interface model of orthorhombic Hf₀.₅Zr₀.₅O₂(100) on a-SiO₂, Zr atom (bonded to 7 O at 2.04 to 2.25 Å; 6.3 Å into the orthorhombic Hf0.5Zr0.5O2 from the interface) in a stack
functional: HSE06 ΔSCF
remark: atoms' shifts narrowly missed their lab check; one small model of the interface; the alloy is an ordered stand-in
Zr 3d core-level shift relative to the mean binding energy inside orthorhombic Hf₀.₅Zr₀.₅O₂: -0.01 eV

baddeleyite (zirconia), Sc_Zr defect, charge -1, atom: Zr with 7 O at 2.01 to 2.30 Å, 3.9 Å from the defect
functional: HSE06 ΔSCF on r2SCAN geometries
remark: such values missed their lab check, which had only other elements
ΔBE(Zr 3d) vs. defect-free bulk: -0.26 eV

ordered Hf₀.₅Zr₀.₅O₂ in Pc, No. 7, N_O defect, polar orthorhombic phase, Hf and Zr in alternate (001) planes, charge -1, on the O site with 2 Hf at 2.12 to 2.24 Å and 2 Zr at 2.15 to 2.26 Å, atom: Zr with 6 O at 2.08 to 2.29 Å and 1 N at 2.10 Å, 2.1 Å from the defect
functional: HSE06 ΔSCF on r2SCAN geometries
remark: such values missed their lab check, which had only other elements
ΔBE(Zr 3d) vs. defect-free bulk: -0.75 eV